We ran PBEsol on intermetallic AgY$_{4}$Ga$_{3}$ [#123] and found that its bulk modulus is 74 GPa.
When Hf$_{3}$VCN$_{3}$ [#47] is calculated with PBEsol, the bulk modulus is 296 GPa.
We ran PBEsol on intermetallic PtAg$_{3}$ [#123] and found that its bulk modulus is 150 GPa.
We ran MACE-MPA-0 (machine-learned potential) on Ge$_{11}$C [#156] and found that its bulk modulus is 69 GPa.
We ran rVV10 on calcium cadmium iodide (Ca$_{2}$CdI$_{6}$) [#12] and found that its bulk modulus is 17 GPa.
We ran LDA on ordered Mg$_{0.5}$Zn$_{0.5}$BeSe$_{2}$ [#82] and found that its bulk modulus is 71 GPa.
We ran PBEsol on Nb3MoCN2 [Immm] and found that its bulk modulus is 303 GPa.
We ran r2SCAN on intermetallic Au$_{2}$Cu [#139] and found that its bulk modulus is 155 GPa.
When gallium bismuth antimonide (Ga$_{4}$BiSb$_{3}$) [#107] is calculated with r2SCAN+D3(BJ) (remark: doubtful: it relaxed to a cell whose proportions differ from the given one's by over 8%), the bulk modulus is 32 GPa.
When CuPSe [#31] is calculated with PBEsol, the bulk modulus is 90 GPa.
We ran PET-MAD-S 1.6 (machine-learned potential) on titanium molybdenum silicide (Ti$_{3}$MoSi$_{2}$) [#42] and found that its bulk modulus is 145 GPa.
We ran PBEsol on strontium silver iridium germanide (SrAgIrGe$_{2}$) [#119] and found that its bulk modulus is 90 GPa.
We ran HSE03 on KNa2TlBrCl3 [Pm] and found that its bulk modulus is 20 GPa.
We ran PBEsol on ordered Ta$_{0.4}$Nb$_{0.6}$N [#187] and found that its bulk modulus is 348 GPa.
We ran HSE06 on ordered ScSi$_{0.5}$Ge$_{0.5}$ [#38] and found that its bulk modulus is 104 GPa.
When KNa4I5 [R-3m] is calculated with PET-MAD-S 1.6 (machine-learned potential), the bulk modulus is 17 GPa.
We ran PET-OMat-S (machine-learned potential) on Ag9Cu [P4/mmm] and found that its bulk modulus is 90 GPa.
When YScIn2N4 [I-4m2] is calculated with PBEsol, the bulk modulus is 179 GPa.
We ran PBEsol on Zn2Hg4Se5Te [P3m1] and found that its bulk modulus is 51 GPa.
We ran MACE-MPA-0 (machine-learned potential) on strontium platinum oxide (Sr$_{3}$PtO$_{4}$) [#139] and found that its bulk modulus is 91 GPa.
We ran r2SCAN on modified-fluorite RuO$_{2}$ and found that its bulk modulus is 311 GPa. Experiment gives it a bulk modulus of 399 GPa (cubic Pa-3).
When SnPbC$_{3}$Si$_{3}$ [#6] is calculated with HSE12s, the bulk modulus is 61 GPa.
We ran MACE-MPA-0 (machine-learned potential) on ZrZn3 [Pm-3m] and found that its bulk modulus is 113 GPa.
When Sn2Si2CGe3 [Amm2] is calculated with PBEsol, the bulk modulus is 74 GPa.